{"compound": "α-quartz O2Si", "system": "Mg-Hf pair (Mg_Si–Hf_Si), charge -1, spin 1/2, about C1 symmetry, nucleus: Hf with 5 O at 1.92 to 2.39 Å, part of the defect, 2.01 Å from the atom with the most spin", "method": "DFT-HSE06", "remark": "HSE06, which gave the structure, may spread the hole too far", "net spin on the atom (in its Voronoi cell) [electrons]": -0.003, "net s spin on the atom (in its PAW sphere) [electrons]": -0.001, "net p spin on the atom (in its PAW sphere) [electrons]": 0.002, "net d spin on the atom (in its PAW sphere) [electrons]": -0.011}
{"compound": "zinc-blende BN", "system": "substitutional Ti on the B site (Ti_B), charge -1, spin 1, about Td symmetry, nucleus: Ti with 4 N at 1.89 Å, part of the defect and with the most spin", "method": "DFT-HSE06", "net spin on the atom (in its Voronoi cell) [electrons]": 1.578, "net s spin on the atom (in its PAW sphere) [electrons]": 0.014, "net p spin on the atom (in its PAW sphere) [electrons]": 0.010, "net d spin on the atom (in its PAW sphere) [electrons]": 1.565}
{"compound": "zinc-blende SiGe", "space_group": "F-43m", "system": "interstitial Zn, an ordered alloy, charge +1, spin 1/2, about Td symmetry, nucleus: Si with 4 Ge at 2.40 Å, 4.63 Å from the atom with the most spin, mean of 12 alike", "method": "DFT-HSE06", "net spin on the atom (in its Voronoi cell) [electrons]": 0.012, "net s spin on the atom (in its PAW sphere) [electrons]": 0.001, "net p spin on the atom (in its PAW sphere) [electrons]": 0.003}
{"compound": "cubic AsGa", "system": "vacancy-Be pair (V_As–Be_Ga), charge -1, spin 1/2, about Cs symmetry, nucleus: Ga with 3 As at 2.49 Å, with the most spin", "method": "DFT-HSE06", "remark": "this charge is never the stable one", "net spin on the atom (in its Voronoi cell) [electrons]": 0.408, "net s spin on the atom (in its PAW sphere) [electrons]": 0.139, "net p spin on the atom (in its PAW sphere) [electrons]": 0.172, "net d spin on the atom (in its PAW sphere) [electrons]": -0.002}
{"compound": "m-HfO2", "system": "W-Ca pair (W_Hf–Ca_Hf), charge +1, spin 1/2, about C1 symmetry, nucleus: Hf with 7 O at 2.04 to 2.23 Å, 2.22 Å from the atom with the most spin", "method": "DD-PBE0 on HSE06 geometries", "remark": "this charge is never the stable one", "net spin on the atom (in its Voronoi cell) [electrons]": -0.011}
{"compound": "zinc-blende GaP", "system": "substitutional Au on the Ga site (Au_Ga), charge +1, spin 3/2, about Td symmetry, nucleus: Ga with 4 P at 2.35 to 2.37 Å, 3.85 Å from the atom with the most spin, mean of 12 alike", "method": "DFT-HSE06", "remark": "the ground state is unsure", "net spin on the atom (in its Voronoi cell) [electrons]": 0.015, "net s spin on the atom (in its PAW sphere) [electrons]": -0.002, "net p spin on the atom (in its PAW sphere) [electrons]": 0.007, "net d spin on the atom (in its PAW sphere) [electrons]": 0.011}
{"compound": "hexagonal La2O3", "space_group": "P-3m1", "system": "Si on La's site next to a vacancy of O, charge 0, spin 1/2, on the O site with 4 La at a mean 2.39 Å, about Cs symmetry, nucleus: La with 6 O at 2.33 to 2.83 Å, 3.87 Å from the atom with the most spin", "method": "PBEsol on HSE06 geometries", "remark": "this charge is never the stable one", "net spin on the atom (in its Voronoi cell) [electrons]": 0.143}
{"compound": "α-Al2O3", "space_group": "R-3c, rhombohedral", "system": "substitutional Os on the Al site (Os_Al), charge +3, spin 1, about C1 symmetry, nucleus: Os with 6 O at 1.83 to 1.96 Å, part of the defect and with the most spin", "method": "r2SCAN on HSE06 geometries", "net spin on the atom (in its Voronoi cell) [electrons]": 1.260}
{"compound": "HfZrO4 (hafnium zirconium oxide)", "space_group": "Pc, monoclinic", "system": "W-Al pair (W_Hf–Al_Zr), polar orthorhombic phase, Hf and Zr in alternate (001) planes, charge -2, spin 3/2, about C1 symmetry, nucleus: Zr with 7 O at 2.02 to 2.41 Å, 3.06 Å from the atom with the most spin", "method": "DD-PBE0 on HSE06 geometries", "net spin on the atom (in its Voronoi cell) [electrons]": 0.076}
{"compound": "4H-CSi", "system": "F-Mg pair (F_i–Mg_Si), 4H polytype, charge +1, spin 1, on the quasi-cubic site of Si, about Cs symmetry, nucleus: C with 3 Si at 1.83 to 1.85 Å and 1 Mg at 2.03 Å, 3.59 Å from the atom with the most spin", "method": "r2SCAN on HSE06 geometries", "net spin on the atom (in its Voronoi cell) [electrons]": 0.220}
{"compound": "zinc-blende InP", "system": "In on the P site (In_P), charge -1, spin 1/2, about Cs symmetry, nucleus: P with 4 In at 2.56 to 2.57 Å, 4.26 Å from the atom with the most spin, mean of 2 alike", "method": "r2SCAN on HSE06 geometries", "net spin on the atom (in its Voronoi cell) [electrons]": 0.063}
{"compound": "diamond cubic Si", "space_group": "Fd-3m, cubic", "system": "Se-Ga pair (Se_Si–Ga_Si), charge 0, spin 1/2, about C3v symmetry, nucleus: Si with 4 Si at 2.35 to 2.36 Å, 3.86 Å from the atom with the most spin, mean of 3 alike", "method": "r2SCAN on HSE06 geometries", "remark": "probably depends on the cell's size", "net spin on the atom (in its Voronoi cell) [electrons]": 0.009}
{"compound": "monoclinic O2Zr", "system": "F-Ti pair (F_i–Ti_Zr), charge -2, spin 1/2, about C1 symmetry, nucleus: Zr with 7 O at 2.08 to 2.25 Å, 3.39 Å from the atom with the most spin", "method": "r2SCAN on HSE06 geometries", "net spin on the atom (in its Voronoi cell) [electrons]": 0.007}
{"compound": "HfSiO4", "space_group": "I41/amd", "system": "F on O's site next to N on O's site, charge -1, spin 1/2, about Cs symmetry, nucleus: F with 2 Hf at 2.04 to 2.29 Å, part of the defect, 2.57 Å from the atom with the most spin", "method": "DFT-HSE06", "remark": "this charge is never the stable one", "net spin on the atom (in its Voronoi cell) [electrons]": 0.000}
{"compound": "wurtzite AlN", "system": "vacancy-Ge pair (V_Al–Ge_Al), charge +1, spin 3/2, about Cs symmetry, nucleus: Al with 4 N at 1.87 to 1.88 Å, 1.88 Å from the atom with the most spin, mean of 2 alike", "method": "r2SCAN on HSE06 geometries", "net spin on the atom (in its Voronoi cell) [electrons]": -0.001}
{"compound": "C", "space_group": "Fd-3m", "system": "Ru on C's site, charge +1, spin 1/2, about D2d symmetry, nucleus: C with 4 C at 1.51 to 1.56 Å, 2.58 Å from the atom with the most spin, mean of 8 alike", "method": "r2SCAN on HSE06 geometries", "remark": "not a gapped ground state in this method", "net spin on the atom (in its Voronoi cell) [electrons]": 0.005}
{"compound": "beta-N4Si3", "system": "substitutional Nb on the Si site (Nb_Si), charge 0, spin 1/2, about Cs symmetry, nucleus: Nb with 5 N at 1.94 to 2.76 Å, part of the defect and with the most spin", "method": "r2SCAN on HSE06 geometries", "net spin on the atom (in its Voronoi cell) [electrons]": 0.695}
{"compound": "tetragonal rutile O2Sn", "system": "substitutional Sc on the Sn site (Sc_Sn), charge 0, spin 1/2, about Cs symmetry, nucleus: Sn with 6 O at 2.04 to 2.07 Å, 4.71 Å from the atom with the most spin", "method": "PBEsol on HSE06 geometries", "net spin on the atom (in its Voronoi cell) [electrons]": -0.001}
{"compound": "cubic O3Y2", "system": "Zr-Hf pair (Zr_Y–Hf_Y), charge +1, spin 1/2, on the Y site with 6 O at a mean 2.28 Å and the Y site with 6 O at a mean 2.28 Å, about C1 symmetry, nucleus: Y with 6 O at 2.24 to 2.36 Å, 3.83 Å from the atom with the most spin", "method": "PBEsol on HSE06 geometries", "net spin on the atom (in its Voronoi cell) [electrons]": 0.083}
{"compound": "wurtzite GaN", "space_group": "P63mc", "system": "F on N's site next to F on N's site, charge +1, spin 1/2, about C1 symmetry, nucleus: N with 4 Ga at 1.94 to 1.95 Å, 1.95 Å from the atom with the most spin", "method": "r2SCAN on HSE06 geometries", "remark": "this charge is never the stable one", "net spin on the atom (in its Voronoi cell) [electrons]": 0.074}
{"compound": "monoclinic Ga2O3", "system": "F-Be pair (F_O–Be_Ga), charge +1, spin 1/2, on the Ga site with 4 O at a mean 1.84 Å and the O site with 3 Ga at a mean 1.91 Å, about C1 symmetry, nucleus: F with 1 Be at 1.71 Å, part of the defect, 2.63 Å from the atom with the most spin", "method": "DFT-HSE06", "net spin on the atom (in its Voronoi cell) [electrons]": 0.008, "net p spin on the atom (in its PAW sphere) [electrons]": 0.007}
{"compound": "diamond-cubic Ge", "space_group": "Fd-3m", "system": "Cu on Ge's site, at the measured lattice, charge -1, spin 1, about C3v symmetry, nucleus: Ge with 1 Cu at 2.35 Å and 3 Ge at 2.44 to 2.46 Å, 2.35 Å from the atom with the most spin, mean of 3 alike", "method": "DD-PBE0 on HSE06 geometries", "remark": "the ground state is unsure; probably depends on the cell's size; sensitive to the k-mesh", "net spin on the atom (in its Voronoi cell) [electrons]": 0.141}